Calculations on a Ga atom (neighbours O at 1.81, 1.84 and 1.85 Å; nearest metal Ga at 3.03 Å; 1.92 Å from the defect) at an O vacancy (charge +1; the missing O was bonded to 2 Ga and 1 Zn; nearest metals Ga at 1.9 Å, Ga at 1.9 Å, Ga at 3.5 Å, Ga at 3.6 Å and Zn at 3.6 Å) in a-Ga-Zn-O (cation ratio Ga:Zn = 1:1) with DFT-r2SCAN (remark: a learned potential made the glass; the structure isn't a minimum in HSE06; this form is never the stable one in HSE06) yield a spin-up minus spin-down s-electron count in the atomic PAW sphere of 0.030 electrons, a p-projected spin density integrated over the atomic PAW sphere of 0.051 electrons and a local d spin magnetization in the PAW sphere of 0.013 electrons.

With scalar-relativistic Hartree-Fock, we obtain for an isolated neutral Cl–Sc atom pair (lowest electronic state found, relative to the separate atoms) (remark: not checked against measurements) an interaction energy ΔE_int at 0.45 Å of 1081.3 eV, an interaction energy ΔE_int at 0.5 Å of 815.4 eV, an interaction energy ΔE_int at 0.6 Å of 494.3 eV, an interaction energy ΔE_int at 0.7 Å of 320.5 eV, an interaction energy ΔE_int at 0.8 Å of 203.6 eV and an interaction energy ΔE_int at 0.9 Å of 128.9 eV.

Calculations on H loss from SiH2* to give SiH* and H* on Si-terminated C49-TiSi2(021) (a axis shortest, b axis longest) with rev-vdW-DF2 (remark: not checked against measurements) yield a ΔEr (each adsorbed species calculated separately) of -0.49 eV.

With CCSD(T)//ωB97X-D3(BJ), we obtain for the bimolecular gas-phase insertion step SiH2 + Ta(CH3)3Cl2 → Ta(SiH2CH3)(CH3)2Cl2 (remark: the same calculation in ωB97M-V missed its lab check on activation energies; a lower saddle may exist; its basis overbinds saddles with such heavy atoms, so the barrier is probably too low) an activation enthalpy at 298 K relative to the separated reactants on the singlet surface of 15.1 kJ/mol.

With DFT-r2SCAN, we obtain for the O vacancy neighboring O-site N (VO–NO) in HfSiO4 [#141] (charge +1, atom: O with 2 Si at 1.65 to 1.83 Å and 1 Hf at 2.25 Å, 3.0 Å from the defect) a QTAIM atomic charge of O in the ground state of -1.60 e and a Bader charge difference Δq of O (defective minus pristine crystal) of -0.12 e.

With RPBE, we obtain for Ni diffusion along the Σ5 (001) twist grain boundary in fcc Cu (remark: the same calculation in r2SCAN missed its lab check; may depend on the cell's width) an energy difference between the Ni interstitial or interstitialcy and the most stable state of Ni there of 0.59 eV.

With DFT-HSE06, we obtain for near-interfacial V_O in an amorphous SiO2/InGaZnO4 bilayer, both layers amorphous (0.7 Å into the amorphous InGaZnO4 from interface 2, at a site bonded to 1 In + 1 Si + 1 Zn) (remark: one site in one model; shallow levels aren't counted; a lower structure may be missing) a stable charge q between the valence and conduction band edges of a-InGaZnO4 of 2 e.

With B3LYP-D4/C-PCM with no outer waters, we obtain for [Cu(C2H6O7P2)(H2O)]- (solvent: water) (distorted T-shaped, singlet, ligand bound by 2 phosphoryl O, protonated at alcohol O and phosphoryl O ×2; ligand, in any protonation state: 1-hydroxyethane-1,1-diphosphonate) a d(O–H) of the most positively charged hydrogen of 0.971 angstrom, a zero-point vibrational energy of 345.3 kJ/mol and a Cu coordination number of 3.

With ωB97M-V//PBE0-D3(BJ), we obtain for the gas-phase reaction WCl(OH)5 → WCl(OH)4 + OH (remark: not checked against measurements) a bond dissociation energy at 298 K (as an enthalpy) of 295.9 kJ/mol, a reaction Gibbs free energy at 298 K and 1 bar of 249 kJ/mol, a reaction Gibbs free energy at 500 K and 1 bar of 216 kJ/mol and a reaction Gibbs free energy at 700 K and 1 bar of 184 kJ/mol.

Calculations on the 180° domain wall on (110) in tetragonal BaTiO3 (at -1.5% biaxial strain across the polar axis) with r2SCAN+rVV10 (remark: this method missed its lab check) yield a 2ξ from tanh fit of the wall profile of 3.1 angstrom.

With r2SCAN+rVV10, we obtain for a surface Al atom (bonded to 6 Ru and Al, and to F of the adsorbate; 0.2 Å above the adsorbate-free surface's top heavy atom; one of 2 alike) beside intact adsorbed WF6 on clean RuAl(110) (coverage 1.00 per nm²) (remark: partly dissociated, with a bond stretched by over 18%; at best metastable, as a reacted form is lower) a shortest Al-Ru bond distance of 2.55 angstrom, a largest bond length d(Al–Ru) of 2.74 angstrom, an internuclear distance of the aluminum-aluminum bond of 2.98 angstrom and an Al–F bond length to the adsorbate of 1.86 angstrom.

With ωB97X-D3(BJ), we obtain for the reactant complex of the gas-phase silylation Ti(N(CH3)2)4 + SiH4 → Ti(N(CH3)2)3(SiH3) + HN(CH3)2 (singlet) a d(Ti–N) for the bond broken by the reaction of 1.90 angstrom, a Mayer bond order (MBO) of the Ti–N bond cleaved during the reaction of 0.94, a d(H–Si) for the bond broken by the reaction of 1.48 angstrom, a Mayer bond order (MBO) of the H–Si bond cleaved during the reaction of 0.94, a titanium–silicon distance for the bond that the reaction forms of 4.15 angstrom and a Mayer bond order of the new Ti–Si bond made by the reaction of 0.03.